Calculated properties

r²SCAN with a full core hole predicts that an O atom (neighbours Ga at 1.91 Å (which has 4 O), In at 2.05 Å (5 O), In at 2.25 Å (5 O), In at 2.65 Å (6 O)) in low-density a-InGaZnO4 (ρ = 4.75 g/cm³) (defect-free, quenched sample 2, 1 eV broadening, energy scale calibrated to ZnO's measured peak) (remark: not checked against measurements; a learned potential made the glass) has an O K-edge XAS peak cross-section (1st of 2 peaks) of 0.89 Mb and a σ_abs at O K-edge peak 2 of 2 of 0.78 Mb.